Computed values

When K6Ag2IBr3 [C2] is calculated with PET-MAD-S 1.6 (machine-learned potential), the ΔEf is -1.26 eV atom⁻¹.